Calculated properties

r2SCAN+rVV10 predicts that Sb2Te3 (space group R-3m) (tetradymite structure, in tension along [2-1-10], other stresses relaxed) (remark: past the first instability in r2SCAN+rVV10) has a σ_true at 20% tensile strain of 6.68 GPa, a σ_true at 22.5% tensile strain of 7.41 GPa, a σ_true at 24.2% tensile strain of 7.58 GPa, a σ_true at 25% tensile strain of 7.54 GPa, a σ_true at 25.6% tensile strain of 7.49 GPa and a σ_true at 26.2% tensile strain of 7.28 GPa. r2SCAN+rVV10 predicts that the band of the bend of CH bonded to two C and Ru (the 5th highest in wavenumber of 5 such; one mode per cell) at the reacting site after the step Si-H* + Ru(EtCp)(dmpd) → Si-Ru(EtCp)* + Hdmpd (dmpd = 2,4-dimethylpentadienyl) on dimerized Si(100) slab (2×1 reconstruction, one terminal H per dimer atom) (cell covering 1.2 square nanometres) (remark: not checked against measurements; the product may have lower forms) has an infrared band strength per cell for out-of-plane polarisation of 7.5 km/mol. DD-PBE0 on HSE06 geometries gives substitutional Sc on the Si site complexed with interstitial F in 4H-carborundum (4H polytype, charge -1, spin 1/2, on the quasi-cubic site of Si, about C1 symmetry, nucleus: Si with 4 C at 1.87 to 1.89 Å, 4.38 Å from the atom with the most spin) (remark: this charge is never the stable one) an atomic spin population (Voronoi partitioning) of 0.018 electrons. r2SCAN+rVV10 with PBEsol's Born charges and ε∞ gives CaTiO₃ (perovskite, 8 f.u. cell, 1 Na in place of Ca, 1 Nb in place of Ti) (single SQS realization, relaxed to zero stress then held at constant strain, P1 symmetry, a ≤ b ≤ c in the pseudocubic frame, monodomain state at 0 K) (remark: this method missed its lab check; the perovskite cell's tilts and polarity may come from its cation order; the cell is polar, so this may be a frozen ferroelectric's response; its force constants are noisier than usual; r2SCAN+rVV10 overestimates undoped CaTiO3's permittivity) a min. principal dielectric constant (static) of 86.1, an intermediate principal static dielectric constant of 167 and a maximum principal static relative permittivity of 346. CCSD(T)//ωB97X-D3(BJ) gives the insertion reaction SiH₂Cl₂ + SiHCl → SiH₂ClSiHCl₂ in the gas phase a ΔHr(T = 298 K) of -179.0 kJ/mol. PBEsol predicts that the band of the Al-O stretch of O bonded to Al and two Zn (mixed with the skeletal bend at Zn bonded to four O; one mode per cell) at the reacting site before the step O-AlCl2* + H2O → O-AlCl(OH)* + HCl (earlier: AlCl3 monomer binds at O-H and loses Cl as HCl) on InGaZnO₄ (amorphous, surface OH: 6.9 nm⁻²) (cell covering 1.2 square nanometres) (remark: one small patch, and a learned potential made the glass) has an average bond length for the stretching mode of 1.738 angstrom. harmonic transition-state theory on rev-vdW-DF2 gives the reaction Ti(N(CH3)2)2Cl2* + Si* → Ti(N(CH3)2)2Cl* + SiCl* on Si/Ti-terminated Ti5Si3(0001) (remark: this method missed its lab check on barriers; the program warned about an electronic state; the barrier may be far too high, as the path may not begin at the reactant's lowest pose; only an estimate, as no saddle converged) a log10 k_fwd (s⁻¹ per site, unit coverages) at 200 °C of 3.4, a log10 k_fwd (s⁻¹ per site, unit coverages) at 300 °C of 5.1, a log10 k_fwd (s⁻¹ per site, unit coverages) at 400 °C of 6.3 and a log10 of the reverse reaction rate per site in s⁻¹ at unit coverages and 300 °C of 4.5. r2SCAN on HSE06 geometries gives substitutional Y on the Al site complexed with a vacant O site in corundum (aluminum(III) oxide) (charge +1, spin 1/2, about C1 symmetry, nucleus: O with 4 Al at 1.85 to 1.99 Å, 1.95 Å from the atom with the most spin) a ¹⁷O nuclear quadrupole coupling e²Qq/h of 2.65 MHz and an atomic spin population (Voronoi partitioning) of 0.043 electrons. HSE06 predicts that a Ga dangling bond (backed by three N) with added NH2 near the interface of Al2SiO5 on GaN(0001) (distance from interface 1 0.8 Å, within GaN, (0001) Ga-face in contact with Al₂SiO₅) (remark: one site in one model; shallow levels aren't counted; a lower structure may be missing; the passivant also bonds to other atoms; its depth differs with its charge) has a most stable defect charge state with the Fermi energy at the valence-band maximum of GaN of 2 e and a stable charge state at the CBM of GaN of 0.00 e. PBEsol on HSE06 geometries predicts that substitutional Sc on the Hf site complexed with interstitial H in monoclinic hafnium(IV) oxide (charge +1, spin 1/2, about C1 symmetry, nucleus: H with 1 O at 0.98 Å and 1 Sc at 2.27 Å, part of the defect, 2.67 Å from the atom with the most spin) has an isotropic ¹H HFCC a_iso of 0.20 MHz, a ¹H dipolar hyperfine coupling T (A∥ = a_iso + 2T) of 1.74 MHz and an atomic spin population (Voronoi partitioning) of -0.001 electrons. HSE06 on r2SCAN geometries predicts that a Ga atom (bonded to 4 O; 3.02 Å from the defect) at interstitial H (charge -1; as H on metal; nearest metals Zn at 1.6 Å, Ga at 1.8 Å, Zn at 2.9 Å, Ga at 3.0 Å and Ga at 3.3 Å) in amorphous indium gallium zinc oxide with an atomic ratio of In:Ga:Zn = 1:1:2 (remark: such values missed their lab check; a learned potential made the glass; usually not the lowest form at this charge; includes a lasting rearrangement of the glass) has a gallium-71 quadrupolar coupling C_Q of -12.5 MHz. r2SCAN gives a Ga atom (bonded to 4 O; 3.64 Å from the defect) at an O vacancy (charge +2; the missing O was bonded to 3 In; nearest metals In at 2.2 Å, In at 2.4 Å, In at 2.7 Å, Ga at 2.8 Å and Zn at 3.3 Å) in amorphous In-Ga-Zn oxide (In:Ga:Zn = 2:3:1) (remark: such values missed their lab check; a learned potential made the glass) a gallium-71 quadrupolar coupling C_Q of -13.4 MHz and a η (EFG) of 0.88.